formula, symmetry, method, ⟨V_Bader⟩(Sn) [Å^3], ⟨V_Bader⟩(Br) [Å^3], ⟨V_Bader⟩(Cl) [Å^3]
Sn3BrCl5, C2/m, r2SCAN+rVV10, 24.0, 39.4, 33.9